First-principles data

We ran r²SCAN on Al3CoNb2 in R-3m and found that its elastic modulus C33 is 311.9 GPa, its elastic modulus C44 is 115.6 GPa, its ν_VRH is 0.235, its longitudinal acoustic velocity (polycrystalline average) is 7.245 km/s, its shear sound speed (polycrystalline) is 4.266 km/s and its Debye temperature derived from elastic moduli is 574.3 K.

When PtCo4Si5 in P4/m is calculated with HISS, the theoretical E_g is 0.0 eV.